Simulation summary

Ga2Zn15Ba2 [R-3m, no. 166] | r2SCAN meta-GGA | unscreened Drude plasma energy 3.53 eV | smallest principal Drude plasma energy ħω_p 3.34 eV | ħω of the lowest plasmon 11.64 eV | localized surface plasmon resonance quality factor −ε1/ε2 at 633 nm 0.47 | total solar absorptance of an opaque surface 28 % | visible transmittance T_vis at a film thickness of 10 nm 11 %
Sn2CuY [P4/nmm, no. 129] | r2SCAN meta-GGA | unscreened Drude plasma energy 4.94 eV | smallest principal Drude plasma energy ħω_p 2.98 eV | ħω of the lowest plasmon 14.08 eV | localized surface plasmon resonance quality factor −ε1/ε2 at 633 nm 0.82 | total solar absorptance of an opaque surface 34 % | visible transmittance T_vis at a film thickness of 10 nm 40 %
PdCu2Te6 [P-31m, no. 162] | r2SCAN+rVV10 | unscreened Drude plasma energy 5.74 eV | smallest principal Drude plasma energy ħω_p 5.53 eV | ħω of the lowest plasmon 17.67 eV | localized surface plasmon resonance quality factor −ε1/ε2 at 633 nm 1.7 | total solar absorptance of an opaque surface 19 % | visible transmittance T_vis at a film thickness of 10 nm 25 %
Sn4MoMg [I4/mcm, no. 140] | r2SCAN meta-GGA | unscreened Drude plasma energy 3.10 eV | smallest principal Drude plasma energy ħω_p 2.63 eV | ħω of the lowest plasmon 15.25 eV | total solar absorptance of an opaque surface 48 % | visible transmittance T_vis at a film thickness of 10 nm 19 % | spectral width of the hyperbolic regime 0.00 eV
Ni2Sc5 [C2/c, no. 15] | r2SCAN meta-GGA | unscreened Drude plasma energy 1.78 eV | smallest principal Drude plasma energy ħω_p 1.50 eV | ħω of the lowest plasmon 12.83 eV | localized surface plasmon resonance quality factor −ε1/ε2 at 633 nm 0.08 | total solar absorptance of an opaque surface 46 % | visible transmittance T_vis at a film thickness of 10 nm 27 %
Zn2La2Si3 [Cmcm, no. 63] | r2SCAN meta-GGA | unscreened Drude plasma energy 2.55 eV | smallest principal Drude plasma energy ħω_p 2.36 eV | ħω of the lowest plasmon 13.91 eV | localized surface plasmon resonance quality factor −ε1/ε2 at 633 nm 0.10 | total solar absorptance of an opaque surface 41 % | visible transmittance T_vis at a film thickness of 10 nm 24 %
HfNb2Ir [F-43m] | r2SCAN meta-GGA | unscreened Drude plasma energy 4.93 eV | ħω of the lowest plasmon 14.37 eV | localized surface plasmon resonance quality factor −ε1/ε2 at 633 nm 0.05 | total solar absorptance of an opaque surface 34 % | visible transmittance T_vis at a film thickness of 10 nm 15 % | average interband dielectric loss factor ε″ over the 800–2500 nm band 61
BiPd2Ti [P4/mmm, no. 123] | r2SCAN meta-GGA | unscreened Drude plasma energy 4.83 eV | smallest principal Drude plasma energy ħω_p 3.83 eV | ħω of the lowest plasmon 12.90 eV | localized surface plasmon resonance quality factor −ε1/ε2 at 633 nm 0.04 | total solar absorptance of an opaque surface 42 % | visible transmittance T_vis at a film thickness of 10 nm 18 %
InAgSc2 [Fm-3m, no. 225] | r2SCAN meta-GGA | unscreened Drude plasma energy 3.02 eV | ħω of the lowest plasmon 12.11 eV | total solar absorptance of an opaque surface 50 % | visible transmittance T_vis at a film thickness of 10 nm 34 % | average interband dielectric loss factor ε″ over the 800–2500 nm band 26
Ti2N [P-3m1, no. 164] | r2SCAN meta-GGA | unscreened Drude plasma energy 3.68 eV | ħω of the lowest plasmon 16.28 eV | total solar absorptance of an opaque surface 48 % | visible transmittance T_vis at a film thickness of 10 nm 26 % | spectral width of the hyperbolic regime 0.00 eV | average interband dielectric loss factor ε″ over the 800–2500 nm band 25
ZnAuZr [P-62m, no. 189] | r2SCAN meta-GGA | unscreened Drude plasma energy 2.74 eV | smallest principal Drude plasma energy ħω_p 0.86 eV | ħω of the lowest plasmon 13.25 eV | total solar absorptance of an opaque surface 44 % | visible transmittance T_vis at a film thickness of 10 nm 19 % | spectral width of the hyperbolic regime 0.16 eV
Rh2NiMg [I-4m2, no. 119] | r2SCAN meta-GGA | unscreened Drude plasma energy 3.50 eV | smallest principal Drude plasma energy ħω_p 2.90 eV | localized surface plasmon resonance quality factor −ε1/ε2 at 633 nm 0.23 | total solar absorptance of an opaque surface 31 % | visible transmittance T_vis at a film thickness of 10 nm 14 % | spectral width of the hyperbolic regime 0.00 eV